{"formula": "Si(111) with hydrogen termination", "case": "reaction SiCl4(g) + H* → SiCl3* + HCl(g) (exchange with a surface group; the two bonds swap partners) at a surface Si atom, 1.15 nm² supercell", "xc": "transition-state theory on rev-vdW-DF2//r2SCAN+rVV10", "remark": "not checked against measurements", "log10 of the rate constant of crossing the barrier in s⁻¹ (from the adsorbed state, 800 °C)": 2.0}
{"formula": "H-covered Si(001)-(2×1) with rebonded SB step edges, apart from the reacting sites", "case": "reaction Br* + H* → HBr(g) (recombinative desorption) at the two atoms of the upper terrace's last dimer (Ge-Br and Ge-H), 4.73 nm² surface cell", "xc": "transition-state theory on r2SCAN+rVV10", "remark": "this method missed its lab check on barriers; a lower path may exist; the products lie above the transition state; the saddle may be that of another motion", "log10 of the rate constant of crossing the barrier in s⁻¹ (400 °C)": -1.1, "log10 of the rate constant of crossing the barrier in s⁻¹ (600 °C)": 2.5, "log10 of the rate constant of crossing the barrier in s⁻¹ (800 °C)": 4.8, "log10 of the rate constant of crossing the barrier in s⁻¹ (1000 °C)": 6.3}
{"formula": "amorphous SiO2 surface bearing 4.1 OH groups per nm²", "case": "reaction O-SiPh(OMe)2* + H2O → O-SiPh(OH)(OMe)* + MeOH (co-reactant's ligand exchange; following O-H* + SiPh(OMe)3 → O-SiPh(OMe)2* + MeOH; the grafted Si is bonded to one O of the surface), 1.45 nm² surface cell", "xc": "transition-state theory on r2SCAN+rVV10", "remark": "this method missed its lab check on barriers; a higher saddle may lie on the way; one patch of a glass that a learned potential made", "log10 of the rate constant of crossing the barrier in s⁻¹ (from the adsorbed state, 300 °C)": 2.6, "log10 of the rate constant of crossing the barrier in s⁻¹ (from the adsorbed state, 400 °C)": 3.9}